At the PET-OMat-S (machine-learned potential) level, Ba3CaSn2Bi2 (Fmmm) (remark: doubtful: the cell and its end members may not have kept one structure) shows a formation energy referenced to the P4/mmm phases of Ca2SnBi and Ba2SnBi of 32.76 meV/atom.